Simulation summary

OH-terminated α-cristobalite SiO2(101) with 4.9 single Si-OH groups per nm², band of the Si-O stretch of OH bonded to Hf and Si (one mode per cell) at the reacting site after the step O-HfBr3* + H → O-HfBr2* + HBr (earlier: HfBr4 binds at O-H and loses Br as HBr), slab model with a cell area of 1.6 nm²
functional: PBEsol
remark: not checked against measurements; the product may have lower forms; less sure, as it couples to atoms that were held
surface-normal component of the infrared intensity per cell: 38 km/mol